Computed values

Within LDA, sodium at the strontium position in rhombohedral SrPt$_{4}$Ga$_{2}$Al (R$\bar{3}$m, No. 166) (on 1 of 4 sublattice sites) (remark: doubtful: it includes the strain energy of another functional's geometry) is found to have a substitution energy E$_{sub}$ of 1.9 eV.
Indium at the niobium position in fergusonite LaNbO$_{4}$ (on 1 of 4 sublattice sites) was studied in HSE06, where its substitution energy E$_{sub}$ equals 9.3 eV.
Gallium at the antimony position in trigonal Pd$_{6}$Ge$_{2}$Sb (P31m, No. 157) (on 1 of 6 sublattice sites) was studied in r²SCAN (remark: doubtful), where its substitution energy E$_{sub}$ equals -1.1 eV.
Bismuth at the germanium position in tetragonal GeS$_{2}$ (P4$_{2}$/nmc, No. 137) (on 1 of 8 sublattice sites) was studied in LDA (remark: doubtful: it includes the strain energy of another functional's geometry), where its substitution energy E$_{sub}$ equals 1.5 eV.
Pb substituting for Ge (site 1 of 5) in Ti4GaGe7 (C2) (1 in 28) was studied in WC (remark: doubtful: it includes the strain energy of another functional's geometry), where its substitution energy E$_{sub}$ equals 1.7 eV.
Zr substituting for Ta (site 2 of 2) in Ti3Ta2NbRu6 (P4mm) (1 in 4) was studied in PBEsol, where its substitution energy E$_{sub}$ equals -0.6 eV.
Within MS0, chromium at the tungsten position in hexagonal WAl$_{5}$ (P6$_{3}$22, No. 182) (on 1 of 6 sublattice sites) (remark: doubtful: it includes the strain energy of another functional's geometry) is found to have a substitution energy E$_{sub}$ of 0.9 eV.
Phosphorus at the arsenic position (8-fold site) in tetragonal CaRh$_{4}$As$_{3}$ (P4/mmm, No. 123) (on 1 of 12 sublattice sites) was studied in PET-MAD-S 1.6 (machine-learned potential), where its substitution energy E$_{sub}$ equals -0.7 eV.
Phosphorus at the oxygen position (next to 2 Ni) in cubic Y$_{2}$Ni$_{2}$O$_{7}$ (Fd$\bar{3}$m, No. 227) (on 1 of 28 sublattice sites) was studied in r²SCAN, where its substitution energy E$_{sub}$ equals 0.8 eV.
Antimony at the iron position (15-fold site) in eta-Fe$_{5}$Si$_{3}$ (on 1 of 20 sublattice sites) was studied in SCAN+rVV10 (remark: doubtful: it includes the strain energy of another functional's geometry), where its substitution energy E$_{sub}$ equals 2.9 eV.
Nb substituting for Zr in HfZrZn2 (P4/mmm) (1 in 8) was studied in PBEsol, where its substitution energy E$_{sub}$ equals 0.9 eV.
Within PET-OMAD-S (machine-learned potential), bismuth at the silicon position (site 1 of 3) in rhombohedral PtNi$_{2}$Si$_{3}$ (R3m, No. 160) (on 1 of 12 sublattice sites) is found to have a substitution energy E$_{sub}$ of 1.6 eV.